Simulation summary

| crystal | symmetry | system | functional | magnetic moment per atom [μB/atom] |
|---|---|---|---|---|
| NdOI | P4/nmm | at 8 GPa | LDA (VWN) | 1.00 |